First-principles data

r²SCAN+rVV10 run on rutile-structured TiO2 with Ti-site Si substitution (2 in 8 f.u.), stress-free monoclinic Cm structure, one SQS configuration (remark: not checked against measurements) finished: O contribution to the valence band maximum = 0.98, normalized projection of the CBM onto Ti atoms = 0.90, normalized projection of the CBM onto O atoms = 0.08
a collision-limit estimate on PBE0-D3(BJ) run on gas-phase reaction [InMe2(OMe)]2 → 2 InMe2(OMe) (remark: not checked against measurements) finished: log₁₀ of the upper-bound high-pressure-limit rate coefficient in s⁻¹ at 200 °C = -1.8, log₁₀ of the upper-bound high-pressure-limit rate coefficient in s⁻¹ at 300 °C = 2.0, log₁₀ of the upper-bound high-pressure-limit rate coefficient in s⁻¹ at 400 °C = 4.6
r²SCAN run on (31-41) twin-matrix interface in HCP ruthenium finished: min. Ru-Ru interatomic distance, d_min = 2.41 Å
r²SCAN+rVV10 run on polar Pca2₁ phase of HfO2 with 6.25 cat.% Y and compensating vacancies on 1.56% of O sites, (111) film, in-plane biaxial strain -2%, a single quasi-random Hf30Y2O63 configuration finished: average QTAIM atomic charge of Y = 2.23 e, average QTAIM atomic charge of Hf = 2.72 e, average QTAIM atomic charge of O = -1.37 e
r²SCAN-D4/SMD//B3LYP-D4 run on HF2⁻-mediated Si–Ge bond scission in the SiGe model cluster Si(GeH3)F2-GeH3 in water, 3 additional explicit H₂O, etchant at 1 mol L⁻¹, alternative pathway (associative) rather than the lowest found (remark: this method missed its lab check; ωB97M-V's barriers for Ge and SiGe are far above those from measured etch rates) finished: maximum Gibbs energy rise from the reactants or any minimum to a later transition state at 25 °C = 34.2 kJ/mol
r²SCAN with spin–orbit coupling run on Sc2Ni2In (space group P4/mbm), relaxed using the r2SCAN functional finished: ⟨vF⟩ = 4.23 ×10⁵ m/s
r²SCAN on r²SCAN+rVV10 geometries run on free-standing ZrO2 slab (parent phase: antipolar orthorhombic Pbca, orientation: (100), cation layers: 6), indexed with a = 10.1 Å, b = 5.3 Å, c = 5.1 Å, coverage of 1 H2O per 27 Å² on each surface (remark: the same calculation in r2SCAN+rVV10 missed its lab check) finished: surface energy per unit area (mean of both faces, relative to the crystal and free H2O at 0 K) = 0.8 J m-2, reaction energy per H2O taken up by the bare film (negative if exothermic) = -1.789 eV
PBE0-D3(BJ)//ωB97X-D3(BJ) run on gaseous GeHI3, name: triiodogermane finished: vertical ionization energy = 9.14 eV
rev-vdW-DF2 run on Al(iPr-amd)(CH3) adsorbed on Co(0001), iPr-amd: N,N'-diisopropylacetamidinate (remark: this method missed its lab check) finished: formation energy (reference phases: Al(s), CH4(g), NH3(g), H2(g)) = 4.53 eV
HSE06 on r²SCAN+rVV10 geometries run on AlN in the zinc blende structure with magnesium occupying 2.08% of the cation sites and oxygen 2.08% of the anion sites, no applied stress, one SQS realization with cell contents Al47MgN47O (remark: not checked against measurements) finished: relative energy (wurtzite phase = 0) = 54.1 meV per formula unit
r²SCAN run on amorphous InGaZnO4 (a-InGaZnO4), In atom (bonded to 5 O; 3.69 Å from the defect) at an O vacancy holding one H (charge -1; as H on metal; the missing O was bonded to 1 In, 1 Ga and 1 Zn; nearest metals Ga at 1.4 Å, In at 1.7 Å, Zn at 2.2 Å, Zn at 3.3 Å and In at 3.5 Å) (remark: such values missed their lab check, which had only other elements; a learned potential made the glass; metals trap two of the electrons, and in HSE06 such forms are almost never as stable as charge +1) finished: ¹¹⁵In NMR quadrupolar coupling parameter C_Q = 271 MHz, electric-field-gradient (EFG) asymmetry η = 0.34
RPBE//rev-vdW-DF2 run on Ti(NH3)Cl adsorbed on N/Ti-terminated TiN(100) (remark: the same calculation in rev-vdW-DF2 missed its lab check) finished: formation energy (reference phases: Ti(s), HCl(g), NH3(g), H2(g)) = -0.89 eV
r²SCAN+rVV10 run on Sr2TiO4:La,Na (RP structure, 2 La_Sr and 2 Na_Sr per 4 f.u.), lowest arrangement found, stress-free, space group Cmm2 (remark: not checked against measurements) finished: O contribution to the valence band maximum = 0.93, normalized projection of the CBM onto Ti atoms = 0.95
r²SCAN run on α-quartz silicon dioxide (space group P3_221), S–Ge defect pair (S(O)–Ge(Si)), net charge 0 e finished: ⟨q_Bader⟩ over 2 O atoms at 2.3 Å from the defect centre = -1.46 e, Bader charge of one O atom 2.4 Å from the defect center = -1.45 e, Bader charge of one Si atom 2.6 Å from the defect center = 3.15 e, Bader charge of one O atom 3.1 Å from the defect center = -1.63 e, Bader charge of one Si atom 3.2 Å from the defect center = 3.25 e, Bader charge of one O atom 3.2 Å from the defect center = -1.63 e
r²SCAN+rVV10//rev-vdW-DF2 run on Ir(111) with adsorbed cyclo-C(CH3)CH2CH2CHCH (remark: the same calculation in rev-vdW-DF2 missed its lab check) finished: formation energy relative to CH4(g) and H2(g) = 4.39 eV
optB88-vdW//r²SCAN+rVV10 run on bare tungsten(110), tetrakis(ethylmethylamido)hafnium adsorbed on a full inhibitor layer of butanethiol (bound by BuSH → C4H9* + S* + ½ H2; 2.7 per nm²), simulation cell cross-section 1.48 nm² (remark: not checked against measurements; its electronic state is in doubt) finished: E_ads of the molecule (negative = bound) = -1.35 eV
ωB97M-V//ωB97X-D3(BJ) run on gas-phase DI channel e⁻ + CrF2 → 2e⁻ + CrF⁺ + F (remark: not checked against measurements) finished: thermochemical threshold at 0 K = 13.11 eV
HSE06 run on β-Si3N4 (space group P63/m), O on N's site next to a vacancy of N, charge -1, spin 1/2, on the N site with 3 Si at a mean 1.73 Å and the N site with 3 Si at a mean 1.74 Å, about Cs symmetry, nucleus: N with 3 Si at 1.72 to 1.78 Å, 3.28 Å from the atom with the most spin, mean of 2 alike finished: isotropic hyperfine parameter A_iso of ¹⁴N = 7.15 MHz, nitrogen-14 anisotropic hyperfine parameter (A∥ − a)/2 = 1.06 MHz, ¹⁴N nuclear quadrupole coupling constant = -2.48 MHz, EFG asymmetry (Vxx − Vyy)/Vzz = 0.14, ∫(ρ↑ − ρ↓) dV over the atom's Voronoi cell = 0.028 electrons, s-orbital spin population in the atom's PAW sphere = 0.002 electrons
HSE06-D3(BJ)//r²SCAN+rVV10 with a CCSD(T) cluster correction run on Si(111), with one F on each top Si atom, etch step (*Si)3Si• + Br2(g) → (*Si)3SiBr + Br(g) (the dangling bond taking Br from Br2), 1.15 nm² cell (remark: this method missed its lab check on barriers; no saddle was found; semilocal DFT tends to lower or remove radicals' barriers; the barrier from the intact adsorbed state is unknown) finished: overall barrier height with desorption, max(Ej − Ei) for state j after state i = 0.04 eV
HSE06 run on O vacancy with added N near the amorphous HfO2/amorphous In2O3 interface, at a depth of 1.0 Å in amorphous HfO2 from interface 1 (remark: one site in one model; this method missed its lab check) finished: isotropic part of the 14N hyperfine tensor at the atom with the largest spin, charge state 0 = 22.5 MHz
r²SCAN-D4//ωB97X-D3(BJ) run on gaseous Sb(OMe), name: methoxoantimony (remark: not checked against measurements) finished: vertical ionization energy = 7.92 eV, IE_ad = 7.77 eV, EA (vertical) = 0.99 eV, adiabatic EA = 1.11 eV, vertical detachment energy of the anion = 1.15 eV
r²SCAN+rVV10 run on 4H-SiC(0001) with a monolayer of OH (one on each top Si site), N atom (in C8H26N4Zr; bonded to H, 2 C and Zr; donating an H bond to O; one of 2 alike) of reacted Zr(NMe2)4 (turned into C8H26N4Zr (with H2 from the slab, on O)), surface coverage 1.02 nm⁻² (remark: an idealized termination; other products may be lower) finished: internuclear distance of the nitrogen-hydrogen bond = 1.05 Å, internuclear distance of the nitrogen-carbon bond = 1.47 Å, internuclear distance of the nitrogen-zirconium bond = 2.40 Å, H···O hydrogen-bond length (as donor) = 1.65 Å, height along the surface normal, measured from the adsorbate-free slab's topmost heavy atom = 2.1 Å
HISS run on As_2O≡Ga• centre near the interface of Al2O3 on Ga-terminated GaAs(001), 0.8 Å into the GaAs from interface 1, the upper cation-terminated (001) face of GaAs against Al2O3, total charge 0, reaction: Ga• + H2O → Ga-OH + H (remark: one path at one site in one model; the released atom ends up bonded, not free; an end point may not be fully relaxed; the products have a lower arrangement; not checked against measurements) finished: reaction energy, ΔE = 0.53 eV
HSE06 run on C-site Si near the boundary between SiO2 and polar-face 4H-SiC, C-terminated (000-1) 4H-SiC/SiO2 interface 2, site 3.0 Å from it on the 4H-SiC side, bonded to 4 Si (remark: one site in one model; this method missed its lab check) finished: vertical transition level for charge +1 to 0 above the VBM of 4H-SiC = 0.72 eV, E_rel (q: +1 → 0, after the vertical transition) = 0.39 eV, vertical transition level for charge 0 to +1 above the VBM of 4H-SiC = 0.03 eV, E_rel (q: 0 → +1, after the vertical transition) = 0.29 eV, mass-weighted displacement ΔQ between charge states +1 and 0 = 0.9 amu^½ Å